First-principles data

* bare Cu(111), reaction HfCp(NMe2)3 → Hf(C5H5)(NMe2)2* + NMe2* (HfCp(NMe2)3 = (cyclopentadienyl)tris(dimethylamido)hafnium) at a full inhibitor layer of (dimethylamino)dimethyl(octyl)silane (bound by SiMe2(nOct)(NMe2) → SiC12H28N* + ½ H2; 1.3 per nm²), 1.48 nm² cell: r²SCAN+rVV10 (remark: not checked against measurements; an unconfirmed saddle) E<sub>TS</sub> relative to the separated reactants 1.74 eV, activation energy E<sub>a</sub> referenced to the adsorbed state 2.51 eV, shift of the transition-state energy by the inhibitor, inhibited less uninhibited surface, each at its best site 2.51 eV
* Si(100)-(2×1) surface with two H per dimer (one on each atom) versus an amorphous SiO<sub>2</sub> surface with 4.1 OH sites per nm², initial uptake of tetraisopropoxohafnium with no inhibitor, precursor at 10 Pa: transition-state theory on rev-vdW-DF2//r²SCAN+rVV10 (no better than guessing on published processes) (remark: this method missed its lab check on sticking probabilities; first steps on ideal surfaces, not a film's selectivity; one patch of a glass that a learned potential made; the limits are for a further step that takes 1 s or no time; the slab has a lower form; this approach missed its lab check on selectivity) lower limit of log₁₀[r<sub>uptake</sub>(H-terminated Si)/r<sub>uptake</sub>(SiO<sub>2</sub>)] at 150 °C -12.0, upper-bound log10 relative uptake rate on H-passivated Si with respect to SiO<sub>2</sub> at 150 °C -10.9
* bare ruthenium(0001), tetrakis(dimethylamido)hafnium adsorbed on a full inhibitor layer of CF3C2H4SH (bound by CF3C2H4SH → C3H4SF3* + ½ H2; 5.7 per nm²), less one molecule per cell,, 1.57 nm² cell: transition-state theory on optB88-vdW//r²SCAN+rVV10 (remark: not checked against measurements; the reference layer relaxed to a lower form; with estimated vibrations) log10 of the first-order rate constant for molecular desorption in s⁻¹ at 150 °C 11.5, log10 of the first-order rate constant for molecular desorption in s⁻¹ at 250 °C 12.9
* surface-hydroxylated (-111)-oriented monoclinic HfO<sub>2</sub> carrying 2.3 terminally bound and 2.3 bridged OH per nm², reaction O-[C3H9Si]* + Ru(EtCp)2 → O-Ru(EtCp)* + [C3H9Si]EtCp (Ru(EtCp)2 = bis(ethylcyclopentadienyl)ruthenium) at a full inhibitor layer of (dimethylamino)trimethylsilane (bound by SiMe3(NMe2) + H* → SiC3H9* + C2H7N; 3.1 per nm²), less one molecule per cell,, 1.31 nm² cell, gas at 10 Pa: transition-state theory on ωB97M-V//r²SCAN+rVV10 (remark: not checked against measurements; from a constrained structure, not a true saddle; the final products' energy is unknown; the reference layer relaxed to a lower form; with estimated vibrations) log10 of the net turnover frequency in s⁻¹ at 150 °C, neglecting competing reactions -49.4, log10 of the net turnover frequency in s⁻¹ at 250 °C, neglecting competing reactions -40.2, log10 of the net turnover frequency in s⁻¹ at 350 °C, neglecting competing reactions -33.9
* bare Pt(111), reaction C5H14NSi* → CH2* + C4H12NSi* at a full inhibitor layer of (dimethylamino)trimethylsilane (bound by SiMe3(NMe2) → SiC5H14N* + ½ H2; 1.8 per nm²), 1.67 nm² cell: rev-vdW-DF2//r²SCAN+rVV10 (remark: r2SCAN+rVV10 missed its lab check on layers' densities and losses; the products may lie far above their lowest places) E<sub>rxn</sub>, adsorbed final state 0.02 eV
* Si(100)-(2×1) surface with one OH and one H per dimer and all OH groups aligned on one side of the row, tetrakis(ethylmethylamido)hafnium adsorbed, 1.18 nm² cell: HSE06-D3(BJ)//r²SCAN+rVV10 (remark: not checked against measurements; crowded by its periodic images) adsorption energy for molecular (undissociated) adsorption, negative if favorable -1.29 eV
* methylated a-SiO<sub>2</sub> representing SiOCH, with surface densities of 2.8 nm⁻² for Si-CH<sub>3</sub> and 1.4 nm⁻² for OH, reaction O-H* + AlHMe2 → O-AlMe2* + H2 (AlHMe2 = hydridodimethylaluminium) at a full inhibitor layer of (dimethylamino)trimethylsilane (bound by SiMe3(NMe2) + H* → SiC3H9* + C2H7N; 0.7 per nm²), 1.45 nm² cell: r²SCAN+rVV10 (remark: one patch of a glass that a learned potential made; the slab may have a lower form) partial charge of the reacting O atom at the transition state from Bader analysis -1.54 e, partial charge of the reacting Al atom at the transition state from Bader analysis 2.40 e
* β-Si3N4(0001) with 6.0 Cl and 6.0 NH per nm², bis(cyclopentadienyl)ruthenium adsorbed, 1.50 nm² cell: transition-state theory on optB88-vdW//r²SCAN+rVV10 (remark: not checked against measurements) Arrhenius activation energy of molecular desorption at 250 °C 0.45 eV, log10 of the first-order rate constant for molecular desorption in s⁻¹ at 150 °C 10.8, log10 of the first-order rate constant for molecular desorption in s⁻¹ at 250 °C 11.9, log10 of the first-order rate constant for molecular desorption in s⁻¹ at 350 °C 12.5, log10 of the first-order rate constant for molecular desorption in s⁻¹ at 450 °C 13.0
* pristine (100) surface of TiN, reaction [C6H6N]* + NiCp2 → C5H5* + [C6H6N]Ni(C5H5) (NiCp2 = bis(cyclopentadienyl)nickel) at a full inhibitor layer of aniline (bound by aniline → C6H6N* + ½ H2; 4.5 per nm²), 1.78 nm² cell: optB88-vdW//r²SCAN+rVV10 (remark: not checked against measurements; a structure isn't fully relaxed; from a constrained structure, not a true saddle) E<sub>TS</sub> relative to the separated reactants 3.89 eV
* amorphous Al<sub>2</sub>O<sub>3</sub> with 7.2 OH/nm², reaction O-H* + MoO2Cl2 → O-MoO2Cl* + HCl at a full inhibitor layer of pinacolborane (bound by HBpin + H* → BC6H12O2* + H2; 2.7 per nm²), less one molecule per cell,, 1.11 nm² cell: HSE06-D3(BJ)//r²SCAN+rVV10 (remark: not checked against measurements; one patch of a glass that a learned potential made; other bonds change too; the slab has a lower form) final-state energy with products adsorbed, relative to reactants at infinite separation -1.67 eV, energy of the separated products relative to the separated reactants -0.92 eV
* hydroxylated m-ZrO<sub>2</sub>(-111) surface (4.5 bridging OH/nm²), reaction O-H* + Zr(NMe2)4 → O-Zr(NMe2)3* + HNMe2 (Zr(NMe2)4 = tetrakis(dimethylamido)zirconium) at a full inhibitor layer of butanethiol (bound by BuSH + OH* → C4H9S* + H2O; 3.0 per nm²), 1.33 nm² cell: rev-vdW-DF2//r²SCAN+rVV10 (remark: not checked against measurements; an unconfirmed saddle; other bonds change too; the true top may be higher) E<sub>TS</sub> relative to the separated reactants -0.67 eV, shift of the transition-state energy by the inhibitor, inhibited less uninhibited surface, each at its best site 1.33 eV
* wz-CoO(0001) with 5.7 bridging OH nm⁻², as a model of the native oxide on cobalt, reaction O-[C4H12NSi]* + Hf(NMe2)4 → O-Hf(NMe2)3* + [C4H12NSi]NMe2 (Hf(NMe2)4 = tetrakis(dimethylamido)hafnium) at a full inhibitor layer of bis(dimethylamino)dimethylsilane (bound by SiMe2(NMe2)2 + H* → SiC4H12N* + C2H7N; 2.8 per nm²), less one molecule per cell,, 1.40 nm² cell: rev-vdW-DF2//r²SCAN+rVV10 (remark: not checked against measurements; this method nearly closes the oxide's gap) energy of the separated products relative to the separated reactants -0.25 eV
* bare tungsten(110), reaction C6H5* + H2 → C6H6 + H* at a full inhibitor layer of C6H6 (bound by C6H6 → C6H5* + ½ H2; 2.7 per nm²), 1.48 nm² cell: RPBE//r²SCAN+rVV10 (remark: r2SCAN+rVV10 missed its lab check on layers' densities and losses; a lower path may exist; the saddle may be that of another motion) activation energy E<sub>a</sub> referenced to the adsorbed state 0.72 eV, E<sub>TS</sub> relative to the separated reactants 0.78 eV, maximum activation energy from any minimum along the reaction path 1.06 eV
* amorphous WO3 with 4.1 OH per nm² (a model of tungsten's native oxide), carrying the product of O-H* + RuCp2 → O-Ru(C5H5)* + CpH, reaction Ru(C5H5)* + H2 → RuH(C5H5)* + H* (with that H on an atom that held the fragment), 1.46 nm² cell, gas at 10 Pa: transition-state theory on r²SCAN+rVV10 (remark: not checked against measurements; one patch of a glass that a learned potential made; the path was followed in a higher electronic state; the precursor's own reaction is doubtful) base-10 logarithm of the Arrhenius A factor for reaction from the adsorbed precursor state in s⁻¹ at 250 °C 9.8, log10 of the first-order rate constant for reaction of the adsorbed species, in s⁻¹, at 250 °C -0.9
* bare molybdenum(110), reaction Al(iBu)3 → C12H26Al* + H* (by C-H scission; Al(iBu)3 = triisobutylaluminium) at a full inhibitor layer of butanethiol (bound by BuSH → C4H9S* + ½ H2; 5.9 per nm²), 1.54 nm² cell, gas at 10 Pa: transition-state theory on rev-vdW-DF2//r²SCAN+rVV10 (remark: not checked against measurements; from a constrained structure, not a true saddle; the inhibitors move aside, over an unknown barrier; with estimated vibrations) activation energy of the reaction from the adsorbed state, from the local Arrhenius slope at 250 °C 3.46 eV, log10 of the first-order rate constant for reaction of the adsorbed species, in s⁻¹, at 250 °C -21.4, log10 of the reaction probability per impingement at T = 250 °C -36.0
* disordered RuO2 layer on Ru(0001), with 3.8 OH per nm² (a model of ruthenium's native oxide), reaction O-H* + MoO2Br2 → O-MoO2Br* + HBr, 1.57 nm² cell: RPBE//r²SCAN+rVV10 (remark: r2SCAN+rVV10 missed its lab check on barriers; includes a change of the surface's moments; its electronic state is in doubt; one patch of a glass that a learned potential made; the adsorbed molecule has a nearly broken bond) activation energy E<sub>a</sub> referenced to the adsorbed state 0.90 eV
* p(2×2) asymmetric-dimer structure of clean Ge(100), reaction PH2(tBu) → PH(tBu)* + H* (PH2(tBu) = (tert-butyl)phosphine), 1.28 nm² cell: r²SCAN+rVV10 length of the P-Ge bond created by the reaction, measured in the product 2.33 Å, length of the H-Ge bond created by the reaction, measured in the product 1.54 Å
* bare NiAl(110), (cyclopentadienyl)tris(dimethylamido)hafnium adsorbed, 0.92 nm² cell: r²SCAN+rVV10 (remark: crowded by its periodic images) shortest N–Al distance between the molecule and the surface (N in the molecule, Al in the surface) 2.00 Å, shortest Hf–Ni distance between the molecule and the surface (Hf in the molecule, Ni in the surface) 3.01 Å, shortest Hf–Al distance between the molecule and the surface (Hf in the molecule, Al in the surface) 3.26 Å, maximum relative elongation of the molecule's Hf–N bonds on adsorption 17 %, Bader charge of the adsorbate -0.50 e